Computed values

* Bi$_{2}$FeHf$_{3}$Zr$_{3}$ [#157], substitutional Na on the Zr site (Na$_{Zr}$), 1/9 substitution: r2SCAN+SOC DOS near E$_{F}$ (about ±0.4 eV) 0.716 states/eV per atom
* Ta8Pt [Fmmm], W substituting for Ta (next to 8 Ta), 1 in 32: HSE12s DOS near E$_{F}$ (about ±0.4 eV) 0.698 states/eV per atom
* SrCu2Al3 [Cmcm], neutral B interstitial, 24-atom cell: HISS DOS near E$_{F}$ (about ±0.4 eV) 0.250 states/eV per atom
* Au$_{3}$InNi$_{3}$Sn$_{5}$ [#156]: mBEEF DOS near E$_{F}$ (about ±0.4 eV) 0.424 states/eV per atom
* BIr$_{2}$NiSc [#123]: HSE06 DOS near E$_{F}$ (about ±0.4 eV) 0.152 states/eV per atom
* Al$_{4}$BaIr [#51]: HSE06 DOS near E$_{F}$ (about ±0.4 eV) 0.277 states/eV per atom
* Cu3Au-type Cu$_{3}$Pd, substitutional Nb on the Cu site (Nb$_{Cu}$), 1/24 substitution: PBEsol DOS near E$_{F}$ (about ±0.4 eV) 0.331 states/eV per atom
* Au$_{6}$CuPd [#123], neutral Au-site vacancy (V$_{Au}$) (next to 8 Au and 4 Pd), periodic cell with 32 atoms: OFR2 DOS near E$_{F}$ (about ±0.4 eV) 0.330 states/eV per atom
* D022 TaPd3 [I4/mmm], Ag substituting for Pd (site 2 of 2), 1 in 27: PBEsol DOS near E$_{F}$ (about ±0.4 eV) 0.396 states/eV per atom
* Al$_{2}$CuNb [#123], neutral Al-site vacancy (V$_{Al}$), periodic cell with 32 atoms: HSE06 DOS near E$_{F}$ (about ±0.4 eV) 0.263 states/eV per atom
* Al$_{2}$Cu$_{2}$PtRhTi$_{2}$ [#115], substitutional Ga on the Pt site (Ga$_{Pt}$), 1/4 substitution: HSE06 DOS near E$_{F}$ (about ±0.4 eV) 0.317 states/eV per atom
* Ca2PtAu [Amm2], Pd substituting for Pt, 1 in 6: HSE06 DOS near E$_{F}$ (about ±0.4 eV) 0.324 states/eV per atom
* MgLa12Al3 [P4/mmm], neutral La vacancy (site 4 of 5), 32-atom cell: r2SCAN+SOC DOS near E$_{F}$ (about ±0.4 eV) 1.192 states/eV per atom
* Cu3Au-type Pt$_{3}$Sn, substitutional Cu on the Sn site (Cu$_{Sn}$), 1/8 substitution: PBEsol DOS near E$_{F}$ (about ±0.4 eV) 0.509 states/eV per atom
* BiCaCu [#186], substitutional Sb on the Bi site (Sb$_{Bi}$), 1/8 substitution: PBEsol DOS near E$_{F}$ (about ±0.4 eV) 0.115 states/eV per atom
* Mn3Si [Fm-3m], Bi substituting for Si, 25% Bi: v2-sregTM (remark: doubtful: the cells may be in different spin or electronic states, so their differences needn't come from the stated change) DOS near E$_{F}$ (about ±0.4 eV) 1.015 states/eV per atom, spin polarization ratio near the Fermi energy 5.91 %, total spin magnetic moment of the cell 26.79 μ_B, maximum spin magnetic moment on a single atom 2.786 μ_B
* InS$_{2}$Se$_{2}$Ta$_{2}$ [#8]: vdW-DF-C09 DOS near E$_{F}$ (about ±0.4 eV) 0.394 states/eV per atom
* AgCa$_{2}$Ga$_{6}$Sn [#21], substitutional Ba on the Ca site (Ba$_{Ca}$), 1/6 substitution: SOGGA11 DOS near E$_{F}$ (about ±0.4 eV) 0.238 states/eV per atom
* Al$_{2}$AuZr [#123], substitutional Zn on the Al site (Zn$_{Al}$), 1/16 substitution: HSE06 DOS near E$_{F}$ (about ±0.4 eV) 0.338 states/eV per atom
* Rh$_{9}$W$_{2}$Zn [#123]: PBEsol DOS near E$_{F}$ (about ±0.4 eV) 0.765 states/eV per atom, shear modulus (VRH average) 149.9 GPa, VRH Young's modulus 381.6 GPa, elastic constant C$_{11}$ 442.0 GPa, elastic constant C$_{12}$ 202.3 GPa, elastic constant C$_{13}$ 207.9 GPa
* AuRh$_{2}$Y$_{5}$ [#69]: v2-sregTM DOS near E$_{F}$ (about ±0.4 eV) 0.896 states/eV per atom
* Cu2FeGeSe4 [Fmm2], Ni substituting for Cu, 1 in 8: PBEsol DOS near E$_{F}$ (about ±0.4 eV) 0.471 states/eV per atom, total spin magnetic moment of the cell 0.000 μ_B, maximum spin magnetic moment on a single atom 2.908 μ_B
* CaY2Pd [P4/mmm], Sc substituting for Y, 1 in 16: r2SCAN DOS near E$_{F}$ (about ±0.4 eV) 0.966 states/eV per atom
* La3Zn8In3 [C2/m], neutral O interstitial, 28-atom cell: HSE06 DOS near E$_{F}$ (about ±0.4 eV) 0.361 states/eV per atom